Computed values

r2SCAN meta-GGA gives Gd2Mn2O7 [C2/m] (on the lattice of Gd2Ti2O7) a mean density of states in a window of roughly ±0.4 eV centred on EF of 0.232 states/eV per atom, a spin polarisation of the electronic states near the Fermi level of 100 % and a highest spin moment of any atom of 6.776 μ_B.